Ba2ThS4 (space group Pbam, orthorhombic) was studied in HSE06, where its calculated least direct gap equals 3.38 eV.
Within r2SCAN, the PdCrO2 delafossite (01-12) surface is found to have a work function of 4.70 eV.
Within HSE06, Sr3IrO6 (space group P2_1/c, monoclinic) (remark: without scattering by spins) is found to have a lattice thermal conductivity along a at 300 K by the Boltzmann equation in HSE06 of 1.94 W/(m K), a lattice thermal conductivity along b at 300 K by the Boltzmann equation in HSE06 of 1.79 W/(m K), a lattice thermal conductivity along c at 300 K by the Boltzmann equation in HSE06 of 2.07 W/(m K), a mean lattice thermal conductivity with one isotope of each element at 300 K by the Boltzmann equation in HSE06 of 1.95 W/(m K) and a lattice thermal conductivity in its best direction at 300 K by the Boltzmann equation in HSE06 of 2.13 W/(m K).
BiAsTe3 (space group R3m) was studied in HSE06+D3, where its calculated least direct gap equals 0.51 eV, its density equals 7.63 g/cm³ and its energy above competing phases equals 28 meV/atom.
Within r2SCAN, Ca3CdO4 (space group Imm2, orthorhombic) is found to have a bulk modulus of 99 GPa.
Within r2SCAN+U, Ca2TaMoO6 (space group P2_1/m, monoclinic) is found to have a net magnetic moment of 0.00 μB/atom.
Within r2SCAN+rVV10, IrSb6O12 (space group R-3, rhombohedral) is found to have a free path beyond which half of the heat is carried at 300 K by the Boltzmann equation in r2SCAN of 18.1 nm and a share of the heat-carrying phonons' scattering that is by four-phonon collisions at 300 K by the Boltzmann equation in r2SCAN of 5.0 %.
TiGeO4 (space group I4_1md, tetragonal) (temperature: 300) was studied in r2SCAN, where its lattice thermal conductivity in its best direction at 300 K by the Boltzmann equation in r2SCAN equals 7.81 W/(m K), its mean lattice thermal conductivity with one isotope of each element at 300 K by the Boltzmann equation in r2SCAN equals 7.60 W/(m K), its share of the heat-carrying phonons' scattering that is by four-phonon collisions at 300 K by the Boltzmann equation in r2SCAN equals 12.1 %, its free path beyond which half of the heat is carried at 300 K by the Boltzmann equation in r2SCAN equals 8.5 nm, its lattice thermal conductivity along a at 300 K by the Boltzmann equation in r2SCAN equals 7.81 W/(m K) and its lattice thermal conductivity along b at 300 K by the Boltzmann equation in r2SCAN equals 7.81 W/(m K).
CaAgF4 (space group I4/mcm) was studied in r2SCAN, where its net magnetic moment equals 0.00 μB/atom.
Within r2SCAN+D4, CuHg2BS4 (space group I-42m, tetragonal) is found to have a bulk modulus of 81 GPa.
the Ca2Pd2Bi (011) surface (space group Fdd2, orthorhombic) was studied in r2SCAN, where its surface energy equals 0.72 J/m2.
Within r2SCAN, MgHf3N4 (space group C2/m) is found to have a volume of 11.3 Å³/atom.
Within r2SCAN+rVV10, Ba6Rh2Ag (space group C2/m, monoclinic) is found to have a bulk modulus of 13 GPa.
Co2Ni2Cu (space group P-3m1, trigonal) was studied in r2SCAN, where its volume equals 10.8 Å³/atom.
Within r2SCAN, the V12CrSi3 (011) surface (space group Pmmm, orthorhombic) is found to have a surface energy of 2.69 J/m2.
Within Boltzmann equation in r2SCAN, Ga2SiS (space group I-42d, tetragonal) is found to have a share of the lattice thermal conductivity that is tunnelling between modes at 300 K by the Boltzmann equation in r2SCAN of 1.51 %, a ratio of the best direction's lattice thermal conductivity to the worst's at 300 K by the Boltzmann equation in r2SCAN of 1.04, a lattice thermal conductivity in its worst direction at 300 K by the Boltzmann equation in r2SCAN of 12.84 W/(m K), a mean width of the phonons, as a share of their frequency, at 300 K by the Boltzmann equation in r2SCAN of 1.45 % and a mean lattice thermal conductivity in r2SCAN at 300 K of 13.02 W/(m K).
Th3Al4 (space group Immm, orthorhombic) was studied in r2SCAN, where its shear modulus equals 47 GPa and its Young's modulus equals 119 GPa.
Within r2SCAN, Ho2SeS2 (space group Immm, orthorhombic) is found to have a lattice thermal conductivity along a at 300 K by the Boltzmann equation in r2SCAN of 7.81 W/(m K), a lattice thermal conductivity along b at 300 K by the Boltzmann equation in r2SCAN of 7.42 W/(m K), a lattice thermal conductivity along c at 300 K by the Boltzmann equation in r2SCAN of 4.41 W/(m K), a free path beyond which half of the heat is carried at 300 K by the Boltzmann equation in r2SCAN of 75.0 nm, a mean lattice thermal conductivity with one isotope of each element at 300 K by the Boltzmann equation in r2SCAN of 6.59 W/(m K) and a share of the heat-carrying phonons' scattering that is by four-phonon collisions in r2SCAN at 300 K of 11.3 %.
Within r2SCAN, from the Fermi surface, ZrFe3Si2 (space group C2/m) is found to have a mean plasma frequency of 1.70 eV.
Ac3Zn8 (space group Immm) was studied in r2SCAN, where its calculated band gap equals 0.00 eV.
Within r2SCAN, the Zr6FeGa2 (21-30) surface (space group P-62m, hexagonal) is found to have a surface energy of 1.75 J/m2.
AgCuZnSiTe4 (space group I-4, tetragonal) was studied in an optimally tuned hybrid with spin-orbit coupling, where its calculated band gap equals 1.11 eV.
NiPdTe (space group Pnma, orthorhombic) was studied in r2SCAN+rVV10, where its shear modulus equals 44 GPa and its Young's modulus equals 119 GPa.
ordered Ga0.5Al0.5N (space group Pna2_1, orthorhombic) was studied in rev-vdW-DF2, where its net magnetic moment equals 0.00 μB/atom.